We ran PBEsol on Vac<sub>Na</sub><sup>0</sup> (site 1 of 3) in Mn<sub>2</sub>Na<sub>14</sub>O<sub>9</sub> (space group P-3, no. 147) (25 atoms per supercell) and found that its theoretical energy of the lowest unoccupied state relative to the highest occupied state is 0.000 eV.